Task: estimate the optB88-vdW//r2SCAN+rVV10 result for tetrakis(ethylmethylamido)hafnium adsorbed on a full inhibitor layer of 3-hexyne (bound by hexyne → C6H9* + ½ H2; 2.7 per nm²) on clean Cu(111) (surface cell area 1.48 nm²) (remark: not checked against measurements).
Answer: molecular adsorption energy (negative if bound) -1.03 eV

Task: estimate the PBEsol + transition-state theory with r2SCAN vibrations result for the Si vacancy on Lu-terminated CrB-type LuSi(010) (ideal cut, lowest-energy termination) (remark: the same calculation in r2SCAN missed its lab check on pure metals' adatoms; uses lower magnetic states in which it wasn't relaxed; this ideal face wouldn't be stable in equilibrium).
Answer: log10 D$_{defect}$ (cm²/s) at 300 °C, ⊥ [001] -29.6, log10 of the surface-layer thickness–diffusivity product for mass transport (δD, cm^3 s^-1), 100 °C, across [001], at exact stoichiometry -75.8, log10 of the surface-layer thickness–diffusivity product for mass transport (δD, cm^3 s^-1), 300 °C, across [001], at exact stoichiometry -52.1 and log10 of the surface-layer thickness–diffusivity product for mass transport (δD, cm^3 s^-1), 400 °C, across [001], at exact stoichiometry -45.6

Task: estimate the r2SCAN+rVV10 result for the reaction O-H* + HfCp(NMe2)3 → O-Hf(C5H5)(NMe2)2* + HNMe2 (HfCp(NMe2)3 = (cyclopentadienyl)tris(dimethylamido)hafnium) at a full inhibitor layer of ethanethiol (bound by EtSH + OH* → C2H5S* + H2O; 3.3 per nm²), less one molecule per cell, on a-HfO$_{2}$ with a surface OH coverage of 6.7 per nm² (surface cell area 1.19 nm²) (remark: not checked against measurements; one patch of a glass that a learned potential made).
Answer: ΔE$_{r}$ for non-interacting reactants going to non-interacting products -1.15 eV

Q: What does r2SCAN + T-matrix and Boltzmann transport give for W on B's site in zinc-blende BP (space group F-43m) (charge -1, no free-carrier scattering) (remark: this method missed its lab check on dopants that give free carriers)?
A: The defect density required to reduce the lattice thermal conductivity by 10% at room temperature is 8.5e+17 cm⁻³ and the defect density required to reduce the lattice thermal conductivity by 50% at room temperature is 1.9e+19 cm⁻³.

Task: estimate the r2SCAN-D4/SMD//B3LYP-D4 with no outer waters result for the aqueous conversion of [Cu(HO2)3(H2O)]⁻ (square planar, doublet, ligand bound by 3 O, protonated at O ×3) to [Cu(HO2)3]⁻ (T-shaped, doublet, ligand bound by 3 O, protonated at O ×3) (balanced by liquid water; ligand, in any protonation state: peroxide) (remark: not checked against measurements).
Answer: standard-state Gibbs free energy change (25 °C) 11.6 kJ/mol

Task: estimate the optB88-vdW//rev-vdW-DF2 result for the elementary step Ru(CH$_{2}$CHCHCH$_{2}$)(CO)$_{3}$* + O* → Ru(CO)$_{3}$* + CH$_{2}$CHCHCH$_{2}$O* on Ru(0001) (remark: this method puts whole depositions too far uphill).
Answer: ΔE$_{rxn}$ (species adsorbed separately) 0.84 eV

Q: What does HSE06-D3(BJ)//r2SCAN+rVV10 give for the reaction [C2F3O2]* + Ru(tmm)(CO)3 → [C2F3O2]Ru(tmm)(CO)2* + CO (Ru(tmm)(CO)3 = tricarbonyl(trimethylenemethane)ruthenium) at a full inhibitor layer of CF3COOH (bound by CF3COOH + NH2* → C2O2F3* + NH3; 3.4 per nm²) on amorphous Si3N4 with 4.3 NH2 and 4.3 NH per nm² (1.16 nm² cell) (remark: not checked against measurements; an unconfirmed saddle; its edge-sharing tetrahedra may be unusually reactive; one patch of a glass that a learned potential made; the slab has a lower form)?
A: The TS energy relative to separated reactants is 1.37 eV and the activation energy from the adsorbed state is 1.81 eV.

Q: What does r2SCAN+rVV10 give for a freestanding Ga$_{2}$O$_{3}$ membrane with (100) faces and 6 cation layers, taken from the β polymorph (C2/m) (pristine surface, indexed using lattice parameters 12.2, 3.0 and 5.8 Å) (remark: not checked against measurements)?
A: The tensile surface stress along the 3.04 Å in-plane lattice vector (compression negative) is 3.33 N/m, the in-plane surface stress normal to the 3.04 Å lattice vector (positive = tensile) is 1.52 N/m and the absolute shear surface stress along the 3.04 Å lattice vector is 0.00 N/m.